{"formula": "Zr4AgAuN2", "sg": "Amm2, No. 38", "xc": "r²SCAN", "Vzz(Au) [×10²¹ V/m²]": 25.9, "EFG asymmetry parameter η at the Au site": 0.09, "magnitude of CQ(Au) [MHz]": 342, "highest Au NQR frequency [MHz]": 171}
{"formula": "TiAuGa", "sg": "Immm, No. 71", "xc": "r²SCAN", "Vzz(Au) [×10²¹ V/m²]": 15.9, "EFG asymmetry parameter η at the Au site": 0.41}
{"formula": "PtGeSi", "sg": "P21/c, No. 14", "xc": "r²SCAN", "Vzz(Pt) [×10²¹ V/m²]": 6.76, "EFG asymmetry parameter η at the Pt site": 0.96, "EFG asymmetry parameter η at the Ge site": 0.25}
{"formula": "IrPt2Ge4", "sg": "C2/m, No. 12", "xc": "r²SCAN", "Vzz(Ir) [×10²¹ V/m²]": 21.8, "EFG asymmetry parameter η at the Ir site": 0.75, "magnitude of CQ(Ir) [MHz]": 430, "highest Ir NQR frequency [MHz]": 234, "Vzz(Pt) [×10²¹ V/m²]": 17.4, "EFG asymmetry parameter η at the Pt site": 0.67}